PBEsol gives the (10-10) surface of FeSi [P63/mmc] (7.2 Å film) a work function Φ of 4.67 eV.